When Pt substituting for Ag in Ag3NO3Se (space group R3c) (1 in 12) is calculated with DFT-PBEsol, the energy of substitution is 1.3 eV.
We ran PET-MAD-S 1.6 (machine-learned potential) on Sc substituting for Zr (next to 6 S) in Zr3S3Se2Te (space group P3m1) (1 in 12) (remark: doubtful: it includes the strain energy of another functional's geometry) and found that its energy of substitution is 0.4 eV.
When Ga on the Co site in Mg$_2$FeCo$_3$ (space group R-3m) (substituted fraction x = 1/12) is calculated with DFT-PBEsol, the energy of substitution is -0.8 eV.
When Fe on the In site (site 4 of 4) in In$_2$BAs$_3$ (space group P3m1) (substituted fraction x = 1/16) is calculated with DFT-r2SCAN, the energy of substitution is 1.0 eV.
We ran DFT-PBEsol on Sc on the Ti site (next to 2 Ir and 6 Ru) in Ti$_6$Ru$_5$Ir (space group Immm) (substituted fraction x = 1/12) (remark: doubtful: it relaxed to a cell whose proportions differ from the given one's by over 8%) and found that its energy of substitution is 0.1 eV.
When Zn on the In site in Zr$_6$PdIn (space group Pm-3) (substituted fraction x = 1/4) is calculated with DFT-r2SCAN, the energy of substitution is 0.7 eV.
When Cu on the Co site (next to 4 Co, 2 Ir and 6 Ni) in IrCo$_6$Ni$_5$ (space group Cmmm) (substituted fraction x = 1/18) is calculated with DFT-r2SCAN, the energy of substitution is 0.3 eV.
We ran vdW-DF-cx on Br substituting for S (site 2 of 3) in PtTa2S6 (space group C2/m) (1 in 18) (remark: doubtful: it includes the strain energy of another functional's geometry) and found that its energy of substitution is 0.5 eV.